Computed values

## β-Si3N4(0001) (NH2: 6.0/nm², NH: 6.0/nm²), reaction Ta-N-H* + AlCl3 → Ta-N-AlCl2* + HCl (next cycle's ligand exchange; following N-H* + TaCl5 → N-TaCl4* + HCl and then N-TaCl4* + NH3 → N-TaCl3(NH2)* + HCl and then N-TaCl3(NH2)* + NH3 → N-TaCl2(NH2)2* + HCl and then N-TaCl2(NH2)2* + NH3 → N-TaCl(NH2)3* + HCl and then N-TaCl(NH2)3* + NH3 → N-Ta(NH2)4* + HCl; the grafted Ta is bonded to one NH of the surface), in-plane supercell area of 1.50 nm²
r²SCAN+rVV10 results
d(Al–N) of the new bond in the product: 1.81 angstrom